According to r²SCAN+rVV10, a zero-bias MIM junction of FE Hf0.5Zr0.5O2(001) (Pca2_1) with W(110) on both sides (8 cation planes thick, ordered alloy, bcc W strained to fit the film, abrupt single-domain model, polarization counted from cubic fluorite, with Y in place of all the outermost cations and 1/2 O removed for each outermost cation at its top interface, polarized away from the top interface, at the interface that the polarization points toward) (remark: not checked against measurements) has a number of contacts per unit area between film Hf and electrode W atoms of 13.9 per nm², a length of the shortest contact between hafnium in the film and tungsten in the electrode of 2.87 angstrom and a mean contact distance d(Hf_film–W_electrode) of 3.26 angstrom.
According to r2SCAN, an In atom (bonded to 6 O; 2.73 Å from the defect) at interstitial H (charge +1; as a hydroxyl; nearest metals Zn at 2.4 Å, In at 2.5 Å, In at 2.6 Å, In at 2.7 Å and In at 2.7 Å) in a-In–Ga–Zn–O with cation ratio In:Ga:Zn = 4:1:1 (remark: not checked against measurements; a learned potential made the glass; without the cell's charged background, about 0.2 eV higher per unit of positive charge; with the core hole its sign may differ) has an initial-state In 1s core-level binding energy shift relative to the In average in the defect-free film of -0.33 eV and a ΔEB(In 1s, initial state) with respect to the same site in the defect-free cell of 0.05 eV.
According to RPBE//rev-vdW-DF2, the reaction Mo(PF3)6(g) + 2 SiH4(g) → MoSi2(s) + 6 PF3(g) + 4 H2(g) (remark: this method missed its lab check, putting depositions too far uphill) has a reaction energy (electronic) of 0.45 eV, a reaction free energy at 200 °C with each gas at 1 bar of -4.94 eV, a reaction free energy at 300 °C with each gas at 1 bar of -5.95 eV and a reaction free energy at 400 °C with each gas at 1 bar of -6.95 eV.
At the r²SCAN on r²SCAN+rVV10 geometries level, the reaction Hf-O + H2O → Hf-OH + H-O of one molecule with one Hf-O bond in HfSiO4 (amorphous) (at one 1.98 Å bond picked as typical, with the attacked Hf bonded to 6 O, and the leaving O to 1 Si and 1 Hf at an angle of 134° to the bond) (remark: barely checked against measurements; a learned potential made the glass; other bonds change too; probably about 0.2 eV too low, to judge by coupled cluster on molecules; the search is unsure in glasses with a metal; the attacked bond doesn't fully break) shows an ETS (vs. free gas + empty glass) of 0.66 eV.
According to PBEsol, a hydrogen interstitial (H_i) in disilicon dinitride oxide [Cmc2_1, no. 36] (in the lowest form on its migration path) (remark: a rival form or path lies close; not checked against measurements) has a V_rel (q = +1, EF = VBM) of -4.8 Å³ and a trace of the relaxation volume tensor for q = +1, EF at the CBM of 5.6 Å³.
At the r2SCAN level, interstitial H near the interface of HfO2/SiO2 on Si(110) (5.2 Å into the amorphous HfO2 from interface 3, the second interface of SiO2 with HfO2, bonded to 1 O at charge +1, bonded to 2 Hf at charge -1, Fermi level at the VBM of Si, against H2 molecules) (remark: one site in one model; its depth differs with its charge; not checked against measurements) shows a formation energy of the -1 charge state of 0.45 eV.
At the PBEsol level, Nb_4 on clean TiN(100) (unreacted with the surface) (remark: the same calculation in r2SCAN+rVV10 missed its lab check; a much lower form may have been missed) shows an energy of the heaped or upright form less the flat-lying form of 4.16 eV.
At the r2SCAN level, Sn4Zr5 [P6_3/mcm, no. 193] (r2SCAN structure) shows a specific Sharvin conductance, (0001) plane of 0.408 ×10¹⁵ S/m², a specific Sharvin conductance, (10-10) plane of 0.245 ×10¹⁵ S/m², a specific Sharvin conductance, (11-20) plane of 0.248 ×10¹⁵ S/m² and a specific Sharvin conductance, (10-11) plane of 0.371 ×10¹⁵ S/m².